## K3Eu(BO3)2 (Pnnm)
r2SCAN shifted to the HSE06 gap results
direct optical absorption onset E$_{onset}$ at 1 μm⁻¹: 2.89 eV
calculated absorption onset relative to the band gap: 0.06 eV
direct optical absorption onset E$_{onset}$ at 10 μm⁻¹: 3.07 eV
direct contribution to the absorption coefficient at 589 nm: 0.00 per μm
η$_{max}$ of an ideal 0.5 μm thick solar cell (direct transitions only): 5.8 %

## AgCoInF6 (P-31c)
r2SCAN+U results
effective DOS N$_{v}$ (T = 300 K): 1.3e+21 per cm³
separation of the two highest valence bands in the VBM spin channel: 0.00 eV
E$_{VBM}$ − E$_{VBM}$(opposite spin): 0.02 eV

## CeCuS2 (P21/c)
r2SCAN meta-GGA results
mean atoms-in-molecules (AIM) basin volume for Ce: 19.6 Å3
mean atoms-in-molecules (AIM) basin volume for Cu: 13.0 Å3
mean atoms-in-molecules (AIM) basin volume for S: 24.1 Å3

## triclinic Ba$_{2}$CuIr$_{3}$O$_{12}$ (P$\bar{1}$, No. 2)
r2SCAN+U results
mean atoms-in-molecules (AIM) basin volume for Ba: 24.2 Å3
mean atoms-in-molecules (AIM) basin volume for Cu: 9.2 Å3
mean atoms-in-molecules (AIM) basin volume for Ir: 10.8 Å3
mean atoms-in-molecules (AIM) basin volume for O: 11.9 Å3

## CsNaFe2I8 (P-3)
HSE06 hybrid DFT results
magnitude of the largest Fe magnetic moment within atomic spheres: 3.88 μ_B
magnitude of the largest I magnetic moment within atomic spheres: 0.13 μ_B

## orthorhombic HgZn$_{3}$S$_{4}$ (Pmn2$_{1}$, No. 31)
r2SCAN meta-GGA results
elastic stiffness C44: 24.4 GPa
elastic stiffness C55: 24.5 GPa
elastic stiffness C66: 27.4 GPa

## rhombohedral K$_{4}$BaV$_{6}$O$_{18}$ (R3c, No. 161)
r2SCAN meta-GGA results
volume: 17 A^3/atom

## V5NiPd4 (P4/mmm)
r2SCAN meta-GGA results
mean atoms-in-molecules (AIM) basin volume for V: 10.7 Å3
mean atoms-in-molecules (AIM) basin volume for Ni: 14.3 Å3
mean atoms-in-molecules (AIM) basin volume for Pd: 17.4 Å3

## SrAg2AsS4 (I222)
r2SCAN meta-GGA results
remark: elastically unstable
ρ: 4.54 g cm⁻³

## CaY2Ir2 (P4/mbm)
r2SCAN meta-GGA results
real permittivity ε′ at 633 nm: -2.1
Im(ε) at 633 nm: 19

## tetragonal SrCu$_{4}$P$_{3}$ (P4/mmm, No. 123)
r2SCAN meta-GGA results
mean atoms-in-molecules (AIM) charge on Sr: 1.37 e
mean atoms-in-molecules (AIM) charge on Cu: 0.26 e
mean atoms-in-molecules (AIM) charge on P: -0.81 e

## monoclinic DyMoO$_{4}$Cl (C2/m, No. 12)
r2SCAN meta-GGA results
mean atoms-in-molecules (AIM) basin volume for Dy: 13.4 Å3
mean atoms-in-molecules (AIM) basin volume for Mo: 11.0 Å3
mean atoms-in-molecules (AIM) basin volume for O: 15.9 Å3
mean atoms-in-molecules (AIM) basin volume for Cl: 30.6 Å3